Simulation summary

Electron carriers in MgKP3O9 (space group P-6c2) was studied in r2SCAN with spin–orbit coupling, where its Seebeck coefficient at room temperature and a carrier concentration of 1e+18 cm⁻³ equals -412 μV/K, its Seebeck coefficient at room temperature and a carrier concentration of 1e+19 cm⁻³ equals -219 μV/K and its Seebeck coefficient at room temperature and a carrier concentration of 1e+20 cm⁻³ equals -70 μV/K.

Within r2SCAN with spin–orbit coupling, valence-band holes in TiBa2Se2S2 (space group I4/mmm) (remark: The undoped crystal's own electrons and holes change the coefficient by 10 μV/K or more up to 10²⁰ per cm³ at 300 K, up to 10²⁰ at 600 K and up to 10²¹ at 900 K, and the second set's often at heavier doping and lower temperature too. Those values, of which some even have their sign reversed, hang on the gap, and on giving electrons and holes the same relaxation time. r2SCAN can close a real gap. HSE06 gives these bands a gap of 0.36 eV) is found to have a Seebeck coefficient at room temperature and a carrier concentration of 1e+18 cm⁻³ of -65 μV/K, a Seebeck coefficient at room temperature and a carrier concentration of 1e+19 cm⁻³ of -37 μV/K, a Seebeck coefficient at room temperature and a carrier concentration of 1e+20 cm⁻³ of 98 μV/K and a Seebeck coefficient at room temperature and a carrier concentration of 1e+21 cm⁻³ of 78 μV/K.

Within r2SCAN with spin–orbit coupling, electron carriers in ordered ZnTe0.5S0.5 (space group Cm) is found to have a Seebeck coefficient at room temperature and a carrier concentration of 1e+18 cm⁻³ of -259 μV/K, a Seebeck coefficient at room temperature and a carrier concentration of 1e+19 cm⁻³ of -98 μV/K and a Seebeck coefficient at room temperature and a carrier concentration of 1e+20 cm⁻³ of -28 μV/K.

Within r2SCAN with spin–orbit coupling, electron carriers in CuBaTeF (space group P4/nmm) is found to have a Seebeck coefficient at room temperature and a carrier concentration of 1e+18 cm⁻³ of -387 μV/K, a Seebeck coefficient at room temperature and a carrier concentration of 1e+19 cm⁻³ of -198 μV/K and a Seebeck coefficient at room temperature and a carrier concentration of 1e+20 cm⁻³ of -63 μV/K.